Simulation summary

Li2HfWO6 (#146), uniaxially strained by -4.5% along [0001] | DFT-PBE (remark: doubtful) | m_e* 1.19 mₑ
HfTiO4 (#30) | LAK (remark: doubtful) | m_e* 2.06 mₑ
GeSi15 (#38), biaxially strained by +1.5% in the (010) plane | optB88-vdW (remark: doubtful) | m_e* 0.50 mₑ
Sr2CP2Cl2 (#12), (001)-plane biaxial strain: -3%, cell clamped out of plane | GLLB-SC (remark: doubtful) | m_e* 2.77 mₑ
InGaAl2N4 (#6) | DFT-PBE | m_e* 0.21 mₑ
ScCu2InO4 (#12), uniaxially strained by -1.5% along [001] | DFT-PBEsol | m_e* 0.51 mₑ
Hf3S4Se2 (Cm), +0.5% biaxial strain in the (010) plane | PBE+D3(BJ) (remark: doubtful) | m_e* 0.52 mₑ
InGaS3 (#12), biaxially strained by +0.5% in the (001) plane | DFT-PBEsol | m_e* 0.12 mₑ
Ga2AlPAs2 (#44) | RPBE | m_e* 0.07 mₑ
SnSi4C5 (#160), biaxially strained by +0.5% in the (0001) plane | PBE+D3 | m_e* 0.37 mₑ
GaB4N5 (#160), biaxially strained by +1% in the (10-10) plane | GFN1-xTB (tight binding) (remark: doubtful) | m_e* 2.46 mₑ
HfSiC2 (#156), biaxially strained by -1.5% in the (0001) plane | DFT-PBE (remark: doubtful) | m_e* 0.64 mₑ